DFT results

| formula | space group | case | functional | remark | CBM depth below vacuum [eV] |
|---|---|---|---|---|---|
| BiSbSeTe2 | R3m | sheet, 2 layers | r2SCAN+rVV10 | doubtful | 4.1 |
| alpha-platinic oxide | P$\bar{3}$m1, No. 164 | free-standing 2D crystal, 2L | WC | - | 5.7 |
| digallium trisulfide (Ga$_{2}$S$_{3}$) | Imm2, No. 44 | (100)-oriented surface, t$_{film}$ = 12.6 Å | DFT (PBE) | - | 4.0 |
| Na$_{3}$HF$_{2}$ (001) | C2/m, No. 12 | t$_{film}$ = 12.7 Å | DFT (LDA) | - | 0.9 |
| Al$_{3}$As$_{2}$Sb (010) | Imm2, No. 44 | t$_{film}$ = 12.4 Å | revTPSS | - | 4.4 |
| AlYO3 | P3m1 | (11-20) surface, 8.3 Å film | DFT (PBE) | - | 1.7 |
| CsKSnCl$_{6}$ (110) | F$\bar{4}$3m, No. 216 | t$_{film}$ = 11.2 Å | HSE06@PBE | - | 4.3 |
| barium carbonate (BaCO$_{3}$) | R3m, No. 160 | (11$\bar{2}$0)-oriented surface, t$_{film}$ = 10.8 Å | r2SCAN+rVV10 | - | 0.9 |